| Crystal | Functional | V/N [A^3/atom] |
|---|---|---|
| hexagonal Rb₃Bi | optB86b-vdW | 50.1 |